At the r²SCAN level, SnZr3 (Cmcm) shows an elastic constant C11 of 135 GPa, an elastic constant C12 of 77.7 GPa, an elastic constant C13 of 79.0 GPa, an elastic constant C22 of 181 GPa, an elastic constant C23 of 56.8 GPa and an elastic constant C33 of 198 GPa.
At the r²SCAN level, Zn4PdIr (C2/m) shows an unscreened plasma energy of the conduction electrons of 6.30 eV, a minimum unscreened ħω_p over polarizations of 5.43 eV, a lowest bulk plasmon energy of 14.91 eV, a plasmonic FOM (−Re ε/Im ε) at 633 nm of 0.58, a solar absorptance of an opaque sample of 35 % and a luminous transmittance of a 10 nm thick film of 35 %.